First-principles data

Within HISS, a (100)-oriented surface of YTi2Ga2 (space group I4/mmm, #139) (slab thickness = 4.0 Å) is found to have a theoretical Eg of 0.0 eV.
Within r2SCAN meta-GGA, Au replacing Ta (AuTa) (site 1 of 2) in 6R-tantalum(IV) sulfide (site fraction 1/8) is found to have a DOS within ~0.4 eV of EF of 0.488 states/eV per atom.
The (001) surface of CaIrGaAl (space group C2/m) (21.3 Å film) was studied in vdW-DF-cx, where its theoretical Eg equals 0.0 eV.
Ta3Nb3W (space group Cm) was studied in r2SCAN meta-GGA, where its mean nearest-neighbour (NN) distance of tantalum for a coordination number of 8 equals 2.856 Å and its mean nearest-neighbour (NN) distance of niobium for a coordination number of 8 equals 2.846 Å.
ordered Ta2W0.5Mo2.5 (space group P4/mmm, #123) was studied in MACE-MPA-0 (machine-learned potential), where its bulk modulus equals 290 GPa.
Te replacing Cl (TeCl) (next to 6 Cs) in Cs3Ag2Cl3Br2 (space group Fmmm, #69) (site fraction 1/9) was studied in GGA-PBEsol (remark: doubtful), where its substitutional energy equals 3.3 eV.
Within GGA-PBEsol, Al replacing Pt (AlPt) in Ti3Rh2Pt2 (space group C2/m, #12) (site fraction 1/8) is found to have a substitutional energy of 0.5 eV.
A neutral Ag-on-Ti antisite (site 1 of 2) in Ti3AgS6 (space group P-31c) (40-atom cell, from the pure elements) was studied in DFT-LDA (remark: doubtful: it includes the strain energy of another functional's geometry), where its defect formation enthalpy ΔHf equals 5.3 eV.
Within r2SCAN meta-GGA, RbBr4 (space group P1, #1) is found to have a lattice constant a of 5.735 Å, a lattice parameter b of 7.416 Å and a lattice parameter c of 9.292 Å.
Within GGA-PBEsol, CaAg4P2 (space group P42/mnm, #136) is found to have a cell volume per atom of 18 A^3/atom.
Within HSE06 hybrid DFT, Fe3W (space group Pm-3m, #221) is found to have a DOS within ~0.4 eV of EF of 0.415 states/eV per atom, a spin polarization near the Fermi level of -25.05 % and a maximum site-projected spin moment of 1.906 μB.
CsIF (space group I4/mmm, #139) was studied in mBEEF (remark: doubtful: it includes the strain energy of another functional's geometry), where its heat of formation equals -2.0 eV/atom.